Crystal & Symmetry & Case & Theory & Remark & Result & experiment \\
\hline
Sr2TiRuO6 & P4/mmm & under biaxial strain of -1.2% in the (100) plane & DFT-r2SCAN & - & lattice constant c 7.773 Å; density 5.867 g/cm³; mean distance to the nearest neighbour 2.096 Å; shortest distance from Ru to its first shell of neighbours 1.938 Å; longest distance from Ru to its first shell of neighbours 1.974 Å; strain normal to the (100) plane 0.665 % & - \\
tetragonal WSi2 & I4/mmm & under biaxial strain of -0.5% in the (100) plane & DFT-PBEsol & - & lattice constant c 7.775 Å; density 10.02 g/cm³; mean distance to the nearest neighbour 2.584 Å; shortest distance from W to its first shell of neighbours 2.600 Å; longest distance from W to its first shell of neighbours 2.602 Å; strain normal to the (100) plane 0.261 % & unstrained WSi2 (C11, I4/mmm): a = 3.211, c = 7.868 Å; unstrained WSi2 (I4/mmm): density = 9.8 g/cm³ \\
IrCo & R-3m & +1.6% uniaxial strain along [11-20] & DFT-PBE & not the ground state & lattice constant c 12.59 Å; density 16.01 g/cm³; mean distance to the nearest neighbour 2.605 Å; shortest distance from Co to its first shell of neighbours 2.605 Å; longest distance from Co to its first shell of neighbours 2.706 Å; mean transverse strain -0.382 % & - \\
Sr2RuSnO6 & I4/m & +1.2% uniaxial deformation along [100] & DFT-PBE & not the ground state & lattice constant c 8.174 Å; density 6.148 g/cm³; mean distance to the nearest neighbour 2.134 Å; shortest distance from O to its first shell of neighbours 1.979 Å; longest distance from O to its first shell of neighbours 2.108 Å; mean transverse strain -0.357 % & - \\